We ran PET-OMat-S (machine-learned potential) on MnK₂I₅Cl in I4mm, No. 107 and found that its volume is 39 Å³ per atom. We ran DFT-r2SCAN on Pd₅CuBa₂O₈ in P-4m2, No. 115 and found that its density is 7.848 g/cm³, its mean distance to the nearest neighbour is 2.158 Å, its lattice constant a is 5.961 Å, its lattice constant c is 5.944 Å, its mean distance from Cu to its 4 nearest neighbours is 2.092 Å and its mean distance from Pd to its 4 nearest neighbours is 2.108 Å. We ran MS-B86bl on Si(N) (6-fold site) in TiCaN₂ in Pmmn, No. 59 (site fraction 1/16) and found that its net spin moment of the cell is 1 μB and its largest spin moment on one atom is 0.203 μB. When NbTa₂Hf₄C₇ in C2/m, No. 12 is calculated with PET-MAD-S 1.6 (machine-learned potential), the bulk modulus is 239 GPa. We ran BEEF-vdW on MnTl₂GeCl₆ (10-10) in R-3, No. 148 (film thickness 8.3 Å) (remark: not the ground state) and found that its ionization potential is 6.0 eV. When Sr₂NaKCl₆ in R3, No. 146 is calculated with DFT-HSE06, the calculated widest gap near the Fermi level is 6.699 eV and the calculated gap between filled and empty levels is 6.699 eV. We ran DFT-PBEsol on Zn₆Cu₂Mn in C2/m, No. 12 (remark: not the ground state) and found that its volume is 13 Å³ per atom. We ran DFT-r2SCAN on Bi₂SrLi₄ (11-20) in R-3m, No. 166 (film thickness 11.9 Å) and found that its electron affinity is 3.0 eV. When a (110) film of Ir4Co5 (about 11 Å thick ({100} on the underlying cubic axes), with Rh for the outermost Co) is calculated with DFT-r2SCAN, the net magnetic moment is 0.7 μB per atom. When Ni₂Nb₃ (110) in I4/mmm, No. 139 (film thickness 6.8 Å) is calculated with DFT-r2SCAN, the density of states within about 0.2 eV of the Fermi level is 1.153 states/eV per atom. When Ba substituting for La (14-fold site) in La5AgPb3 in P63/mcm (1 in 20) is calculated with MACE-MPA-0 (machine-learned potential), the substitution energy is 0.4 eV. We ran DFT-PBEsol on ordered Mg₀.₇₅Zn₀.₂₅Au (110) in P4/mmm, No. 123 (film thickness 4.6 Å) and found that its density of states within about 0.2 eV of the Fermi level is 0.389 states/eV per atom.